Simulation summary

DFT-r2SCAN gives Zn at the Σ3 (112)[1-10] symmetric tilt grain boundary in bcc W (most stable site, one solute atom per 0.74 nm²) a nearest W neighbour distance from the Zn solute of 2.70 Å, a Bader charge of the zinc solute of -0.08 e and a Voronoi volume V<sub>V</sub> of solute Zn of 16.2 Å3.